Calculated properties

Formula	Symmetry	System	Functional	Remark	Result
unmodified palladium (111)	-	ordered monolayer of the thiol C6H6S (R-SH → RS* + ½ H2, R = phenyl), grafting density 4.36 molecules/nm², 2 per simulation cell	rev-vdW-DF2	this kind of calculation missed its lab check; r2SCAN+rVV10's magnetism here may be an artefact; such tilts were far too large	mean tilt of the tails from the surface normal 29 degrees
rutile (TiO2)	-	Cr at the Ti position, charge 0, spin 1, about C2 symmetry, nucleus: Ti with 6 O at 1.90 to 2.01 Å, 2.93 Å from the atom with the most spin, mean of 2 alike	PBEsol on HSE06 geometries	-	net spin on the atom (in its Voronoi cell) 0.015 electrons
cubic Y2O3	-	Al at the Y position adjacent to Si at the Y position, charge 0, spin 1/2, on the Y site with 6 O at a mean 2.28 Å and the Y site with 6 O at a mean 2.28 Å, about C1 symmetry, nucleus: O with 4 Y at 2.22 to 2.30 Å, 4.18 Å from the atom with the most spin	r2SCAN on HSE06 geometries	this charge is never the stable one; the sign means little, as η is near 1	quadrupole coupling eQVzz/h of ¹⁷O -0.81 MHz
hydroxylated α-phase Al2O3(0001) at 15.3 bridging OH per nm²	-	reaction O-TiCl3* + H2O → O-TiCl2(OH)* + HCl (co-reactant's ligand exchange; following O-H* + TiCl4 → O-TiCl3* + HCl; the grafted Ti is bonded to one O and two OH of the surface), slab area 1.37 nm² per cell	RPBE//r2SCAN+rVV10	r2SCAN+rVV10 missed its lab check on barriers	activation barrier (from the adsorbed state) 0.87 eV; transition-state energy (relative to the separated reactants) 0.54 eV; reverse barrier (from the adsorbed products) 0.58 eV; overall barrier (largest rise from any state to a later one, desorption included) 0.87 eV
reaction Ru(Cp)* → Ru(cyclo[CCHCHCHCH])* + H* on Al/Ru-terminated RuAl(110)	-	-	optB88-vdW//rev-vdW-DF2	this method puts whole depositions too far uphill; an adsorbate's ring lies on the surface, and has nearly left its metal	reaction energy (each species adsorbed separately) 0.07 eV
Si4O5N2 (amorphous)	-	reaction Si-O + HBr → Si-Br + H-O of one molecule with one Si-O bond, for cleavage of one 1.64 Å bond chosen for its low transition- and final-state energies, with attack on Si bound to 3 O and 1 N, the leaving O bridging 2 Si at 94°	r2SCAN+rVV10	not checked against measurements; a learned potential made the glass	energy of the molecule beside the bond before it reacts (relative to the free gas and the empty glass) -0.43 eV
aqueous conversion of [Ba(C2HO4)(H2O)7]⁺ (tricapped trigonal prismatic, singlet, ligand bound by 2 carboxyl O, protonated at carboxyl O) to [Ba(C2HO4)(H2O)8]⁺ (tricapped trigonal prismatic, singlet, ligand bound by 1 carboxyl O, protonated at carboxyl O)	-	balanced by liquid water; ligand, in any protonation state: oxalate	PBE0-D3(BJ)/SMD//B3LYP-D4 with no outer waters	not checked against measurements	standard Gibbs energy change at 25 °C 19.6 kJ/mol
zircon-type ZrSiO4	-	Al at the Si position adjacent to P at the Si position, charge +1, spin 1/2, about Cs symmetry, nucleus: Al with 4 O at 1.71 to 1.81 Å, part of the defect, 1.81 Å from the atom with the most spin	PBEsol on HSE06 geometries	the sign means little, as η is near 1	quadrupole coupling eQVzz/h of ²⁷Al -11.6 MHz
one nitrogen atom introduced into the amorphous Ti37Al27C36 structure	-	in one cell, at the most stable site, with nearby atoms Al 2.06, Ti 2.06, Ti 2.09, Ti 2.09, Ti 2.10, Ti 2.14 Å away	r2SCAN	a most stable site has a host atom moved to another place, and a lower one may have been missed; a learned potential made the glass	vibrational frequency of N in the fixed host (lowest of three modes) 430 cm⁻¹; vibrational frequency of N in the fixed host (middle of three modes) 545 cm⁻¹; vibrational frequency of N in the fixed host (highest of three modes) 569 cm⁻¹
orthorhombic Si2N2O	Cmc21, orthorhombic	B at the Si position adjacent to antisite N on the O sublattice, charge -1, spin 1/2, about C1 symmetry, nucleus: N with 1 B at 1.60 Å and 2 Si at 1.70 to 1.71 Å, 2.43 Å from the atom with the most spin	DD-PBE0 on HSE06 geometries	-	isotropic ¹⁴N hyperfine coupling a 16.0 MHz; axial ¹⁴N hyperfine coupling b (A∥ = a + 2b) 3.03 MHz; quadrupole coupling eQVzz/h of ¹⁴N -2.26 MHz; net spin on the atom (in its Voronoi cell) 0.055 electrons
tungsten thermal ALD on the W(110) surface by alternating W(CH3)6 and N2O pulses	-	doses: 10 Pa for 2 s then 100 Pa for 10 s, with 5 s purges	a mean-field microkinetic model on RPBE//rev-vdW-DF2 (worse than guessing on published processes)	this model missed its lab check; the model has no sink for the precursor's carbon, so any that stays limits growth; saturation is unsure, as dense layers rebuild the surface; no growth of W, with solid WO3 favoured; that may be false, as this functional puts deposition too far uphill	net W growth per cycle (100 °C) 0.00 atoms/nm²; net W growth per cycle (200 °C) 0.00 atoms/nm²; net W growth per cycle (300 °C) 0.00 atoms/nm²
reaction Cu(dmap)* → Cu(CH3N(CH3)CH2C(CH3)O)* + H* on Al/Cu-terminated θ-CuAl2(101)	-	dmap: 1-dimethylamino-2-propoxide	RPBE//rev-vdW-DF2	this method puts whole depositions too far uphill	reaction energy (each species adsorbed separately) 1.02 eV
beta-Si3N4	P63/m, hexagonal	Sc at the Si position, charge 0, spin 1/2, about Cs symmetry, nucleus: Si with 4 N at 1.71 to 1.74 Å, 1.74 Å from the atom with the most spin, the higher in isotropic coupling's size of 2 such	DD-PBE0 on HSE06 geometries	the isotropic part lacks core polarization	isotropic ²⁹Si hyperfine coupling a 25.7 MHz; axial ²⁹Si hyperfine coupling b (A∥ = a + 2b) -0.23 MHz
SiMe3(NMe2) adsorbed on Ge(111), with one H on each top Ge atom	-	molecular adsorption, coverage 0.80 nm⁻²	r2SCAN+rVV10	-	shortest nonbonded distance from adsorbate N to surface H 2.29 Å
vapor-phase conversion of Pt(CH3)2(CO) into PtH(GeH3)(CH3)2(CO) via GeH4 oxidative addition	-	-	collision-limit rate theory on ωB97M-V//ωB97X-D3(BJ)	this method missed its lab check on rates; no saddle was found, and the real rate may be far lower; a species has a lower, rearranged form; may be far slower at low pressure; the bond is only partly broken in the product	log10 of an upper bound on the rate constant in cm³ molecule⁻¹ s⁻¹ (100 °C, high-pressure limit) -9.5; log10 of an upper bound on the rate constant in cm³ molecule⁻¹ s⁻¹ (200 °C, high-pressure limit) -9.5; log10 of an upper bound on the rate constant in cm³ molecule⁻¹ s⁻¹ (300 °C, high-pressure limit) -9.4; log10 of an upper bound on the rate constant in cm³ molecule⁻¹ s⁻¹ (400 °C, high-pressure limit) -9.4
rearranged form of amorphous SiO2 with OH, then modified (added HCl: 1.4 per nm²)	-	recoil ejection of SiCl(OH) from the surface, kick along the outward normal to the group SiCl(OH) as a whole, which has 2 Si-O bonds to the surface and whose Si lies 2.65 Å below the highest atom, 1.45 nm² cell at 0 K	PBEsol on r2SCAN geometries	not checked against measurements; a learned potential made the glass	frozen-atom removal energy (to take neutral SiCl(OH) far away with every atom frozen) 11.00 eV
aqueous cleavage of the Sn-O bond of Sn(CH3)(OH)2-OSn(OH)2CH3 (a cluster model of a tin-oxo resist) by water	-	neat H₂O, hydrolytic route, 3 added explicit H₂O	ωB97M-V/C-PCM//B3LYP-D4	this method missed its lab check; includes the metal's uptake of water; the metal may hold too few waters; forms with a further bridge, which can be much lower, were left out	Gibbs energy of the reactant complex relative to the separated reactants (25 °C) -27.9 kJ/mol; Gibbs energy of the transition state relative to the separated reactants (Sn-O breaks, 25 °C) -5.7 kJ/mol; Gibbs energy of the product complex relative to the separated reactants (25 °C) -11.1 kJ/mol
interstitial C near the interface of SiO2 on 4H-SiC(11-20)	-	1.3 Å into the amorphous SiO2 from interface 2, bonded to 1 C + 1 H + 1 O + 1 Si at charge +2, bonded to 1 O + 2 Si at charge -2, Fermi level at the VBM of 4H-SiC, against graphite	HISS	one site in one model; includes a wider rearrangement of the stack; not checked against measurements	formation energy (charge -1) 8.00 eV; formation energy (charge -2) 12.30 eV
monoclinic ZrO2	-	Si at the Zr position adjacent to Ti at the Zr position, charge +1, spin 1/2, about C1 symmetry, nucleus: Si with 4 O at 1.64 to 1.68 Å, part of the defect, 2.83 Å from the atom with the most spin	r2SCAN on HSE06 geometries	a lower, rearranged state exists; the isotropic part lacks core polarization	isotropic ²⁹Si hyperfine coupling a 20.4 MHz; axial ²⁹Si hyperfine coupling b (A∥ = a + 2b) 0.66 MHz
surface Al(CH3)3 splitting into Al(CH3)2 and CH3, all adsorbed, on Al/Co-terminated CoAl(110) precovered with 6.6 Cl per nm²	-	cell cross-section 0.91 nm^2	RPBE//rev-vdW-DF2	the saddle has no imaginary mode on a rigid slab; the layer rearranges into a higher form than its reference, and a lower one may exist; any barrier to entering the layer is left out; DFT didn't follow the whole path	energy of the transition state relative to the gas-phase reactant 1.32 eV
a-InGaZnO4 terminated by OH at an areal density of 6.9 nm⁻²	-	band of the antisymmetric Si-Cl stretch of Cl bonded to Si (3 modes per cell) at the reacting site before the step O-Si(SiCl3)Cl2* + H2O → O-Si(SiCl3)Cl(OH)* + HCl (earlier: Si2Cl6 binds at O-H and loses Cl as HCl; SiCl3 = trichlorosilyl), supercell cross-section 1.2 nm²	r2SCAN+rVV10	not checked against measurements; one small patch, and a learned potential made the glass	infrared intensity (per cell, field normal to the surface) 56 km/mol
V_O–La complex (2 La in place of 2 Hf adjacent to the vacancy) near the HfO2/InGaZnO4 interface (both amorphous)	-	d_int = 5.7 Å (in a-HfO2, from interface #1)	HISS	one site in one model; a lower structure may be missing; a hybrid's energy for a metal is a doubtful reference; not checked against measurements	passivation reaction energy (negative if exothermic) exchanging atoms with double hcp La and hcp Hf (Fermi level at mid-gap of amorphous InGaZnO4) 3.43 eV
AlN(10-10), with one NH2 on each top Al and one H on each top N	-	reaction N-AlMeCl* + NH2 → N-AlCl(NH2)* + Me (ligand's substitution by a radical; following N-H* + AlMe2Cl → N-AlMeCl* + CH4; the grafted Al is bonded to one N and one NH2 of the surface), 0.93 nm² cell	HSE06-D3(BJ)//r2SCAN+rVV10	not checked against measurements; no other adsorption site was searched	adsorption energy before reaction (negative if bound) -0.21 eV
CH2C(C)CH2 adsorbed on the (100) facet of NiAl with Al as the terminating layer	-	-	rev-vdW-DF2	this method missed its lab check	formation energy (against CH4(g) and H2(g)) 3.04 eV
Mo(211) surface carrying 2.1 adsorbed bromine atoms per nm², with no termination before adsorption	-	0.97 nm^2 surface supercell	r2SCAN+rVV10	from a provisional projection; its electronic state is in doubt; r2SCAN+rVV10's magnetism here may be an artefact	mean ICOHP of the intact back bonds to Mo before the modification (surface Mo bonded to 1 Br of the added atoms) -2.58 eV; mean ICOHP of the intact back bonds to Mo after the modification (surface Mo bonded to 1 Br of the added atoms) -2.43 eV
second transition state in the aqueous cleavage of the B-O bond of B(OH)F-OSi(OH)3 (a cluster model of borosilicate glass) by F⁻ with NH4⁺	-	3 further explicit waters, etchant at 1 mol/L, its parts already together, associative path; at this point: H transfer	ωB97M-V/SMD//B3LYP-D4	-	B-O Wiberg bond order (bond to the leaving group) 0.63; intrinsic atomic orbital charge on the central B 1.02 e; intrinsic atomic orbital charge on the leaving O -0.81 e
bare Ru(0001)	-	band of the symmetric Ru-Mo stretch of Mo bonded to three Cl and four Ru (mixed with the motion of the slab's own bonds; Mo-Cl stretch of Cl bonded to Mo and Ru; one mode per cell) at the reacting site after the step MoCl4* → MoCl3* + Cl* (earlier: MoCl5 dissociates at its bond to Cl), 1.0 nm² cell	r2SCAN+rVV10	not checked against measurements; the product may have lower forms	infrared intensity (per cell, field normal to the surface) 0.0 km/mol
gaseous Mo(NCMe)2	-	name: bis(acetonitrile)molybdenum	ωB97X-D3(BJ)	-	Hirshfeld charge on the Mo atom 0.56 e; Hirshfeld charge on each acetonitrile ligand -0.28 e; Hirshfeld spin population on the Mo atom 1.94; Hirshfeld spin population on each acetonitrile ligand 0.03
ZrHfO4	Pc, monoclinic	W at the Hf position, polar orthorhombic phase, Hf and Zr in alternate (001) planes, charge -2, spin 1, about C1 symmetry, nucleus: O with 1 Hf at 2.03 Å, 2 Zr at 2.08 to 2.81 Å and 1 W at 2.10 Å, 2.1 Å from the atom with the most spin	PBEsol on HSE06 geometries	this charge is never the stable one	isotropic ¹⁷O hyperfine coupling a 2.06 MHz; axial ¹⁷O hyperfine coupling b (A∥ = a + 2b) 2.23 MHz; quadrupole coupling eQVzz/h of ¹⁷O -2.43 MHz; net spin on the atom (in its Voronoi cell) 0.079 electrons
lone NH3 molecule on free-standing monolayer 1H-MoS2 with one Mo and its full shell of six S neighbours removed	-	-	rev-vdW-DF2 on r2SCAN+rVV10 geometries	r2SCAN+rVV10 missed its lab check on the few such cases measured; the empty opening is metastable; the gas bonds to the opening on its way, and may stay there; the molecule can also react with the sheet; partly strain, at r2SCAN+rVV10's lattice constant; only a gas that has settled in a well meets a barrier	energy relative to the free gas (at the transition state for passing through) -1.12 eV
a-In-Ga-O (cation ratio In:Ga = 1:1)	-	O atom (bonded to 1 In and 3 Ga; 2.65 Å from the defect) at an O vacancy holding one H (charge -1; as H on metal; the missing O was bonded to 3 In and 1 Ga; nearest metals Ga at 1.9 Å, In at 2.4 Å, In at 2.6 Å, In at 2.7 Å and In at 3.1 Å)	LAK on r2SCAN geometries	such values missed their lab check; a learned potential made the glass; it may ionize in a larger cell; metals trap two of the electrons, and in HSE06 such forms are almost never as stable as charge +1; includes a lasting rearrangement of the glass	quadrupole coupling C_Q of ¹⁷O -1.53 MHz
near-interface Ga_Hf in an a-HfO2/a-In3GaZn2O8 stack	-	a-HfO2 side, 1.2 Å from interface 2, site with 6 O nearest neighbors	HSE06	one site in one model; involves a charge at which the stack's own anions bond to each other; this method missed its lab check; includes rebonding	mass-weighted displacement ΔQ between the charge states (+1/-1) 14.7 amu^½ Å